Task: estimate the HSE06 + SOC result for electrons in Sn5TeSe4 in C2/m.
Answer: thermopower at 600 K for a doping level of 1e+21 cm⁻³ -62 μV/K

Task: estimate the r2SCAN result for InAu2Ni2 in #127.
Answer: absolute value of the nuclear quadrupole coupling constant of gold 246 MHz and highest-frequency Au NQR line 129 MHz

Q: What does r2SCAN + SOC give for Pt5RuNi6 in #71?
A: The orbital moment μL of Ru for b-axis magnetisation is 0.102 Bohr magnetons and the Ru orbital magnetic moment (spin quantization axis along c) is 0.063 Bohr magnetons.

Q: What does r2SCAN + SOC give for Hf2CrPd in P4/mmm?
A: The magnetocrystalline anisotropy constant is 0.14 MJ/m³ and the MCA energy is 0.061 meV per magnetic atom.

Q: What does r2SCAN give for CdCu2SiSeS3 in #8?
A: The single-axis rms displacement u_rms (Cu, 298 K) is 0.129 angstrom, the single-axis rms displacement u_rms (Cd, 298 K) is 0.123 angstrom, the single-axis rms displacement u_rms (Si, 298 K) is 0.085 angstrom, the single-axis rms displacement u_rms (Se, 298 K) is 0.097 angstrom and the single-axis rms displacement u_rms (S, 298 K) is 0.096 angstrom.

Q: What does r2SCAN give for Cu3IrSr2Ge4 in #115?
A: The zz component of the Ir electric-field-gradient tensor in its principal axis system is -6.08 ×10²¹ V/m² and the ηQ(Ir) is 0.00.

Q: What does r2SCAN give for Mg2SeS in I-42d (remark: signs depend on the cell's orientation)?
A: The electronic term of the EO tensor element r41 is 0.58 pm/V and the electronic term of the EO tensor element r63 is 0.58 pm/V.

Q: What does r2SCAN give for AuCu2Pd in #59?
A: The absolute value of the nuclear quadrupole coupling constant of gold is 67.5 MHz and the highest-frequency Au NQR line is 34.0 MHz.

Q: What does r2SCAN give for Au2PdBa8 in #12?
A: The absolute value of the nuclear quadrupole coupling constant of gold is 89.8 MHz and the highest-frequency Au NQR line is 45.2 MHz.

Task: estimate the r2SCAN result for V2Sr2O7 in #12 (at a temperature of 300 K).
Answer: κL along a in a single 100 nm grain 3.5 W/m·K, phonon thermal conductivity in the b direction inside one 100 nm grain 1.8 W/m·K and lattice thermal conductivity κL of an individual 100 nm crystallite along the c axis 2.1 W/m·K

Task: estimate the r2SCAN + SOC result for Zn2CoTi3 in #123.
Answer: magnetocrystalline anisotropy constant -0.11 MJ/m³ and MCA energy -0.059 meV per magnetic atom

Task: estimate the r2SCAN + SOC result for Al2Fe2CaB in #123.
Answer: magnetocrystalline anisotropy constant 0.067 MJ/m³ and MCA energy 0.019 meV per magnetic atom